Calculated properties

CuAu-I Ga0.5Al0.5As, +2% strain along [001], no Poisson relaxation by GFN1-xTB (tight binding) → min. optical phonon freq. at Γ (imag. as negative) 60.21 1/cm